Calculated properties

- Cs4SnS4 (space group P-43m, No. 215): PBE m_e* 0.50 m₀